Computed values

gaseous Hf(OMe)4(OH2)⁻, doublet, anion of: aquatetramethoxohafnium
functional: ωB97X-D3(BJ)
remark: more diffuse functions might bind the anion more; the ion is at best metastable
highest Hirshfeld spin population on any one OMe ligand: 0.19
Hirshfeld spin population on the aqua ligand: 0.44

gaseous Si(OMe)3(OCH2CF3)⁺, doublet, cation of: trimethoxy(2,2,2-trifluoroethoxy)silane
functional: ωB97X-D3(BJ)
highest Hirshfeld spin population on any one OMe ligand: 0.86
Hirshfeld spin population on the 2,2,2-trifluoroethoxo ligand: 0.00